Simulation summary

crystal & system & method & remark & shortest bond length Cu-Cu [Å] & longest bond length Cu-Cu [Å] & bond length Cu-Cl (to the adsorbate) [Å] \\
\hline
bare Cu(111) & surface Cu atom (bonded to 9 Cu, and to Cl of the adsorbate; 0.1 Å above the adsorbate-free surface's top heavy atom; one of 2 alike) beside intact adsorbed MoO2Cl2, coverage 1.14 per nm² & r2SCAN+rVV10 & partly dissociated, with a bond stretched by over 18%; at best metastable, as a reacted form is lower & 2.47 & 2.59 & 2.41 \\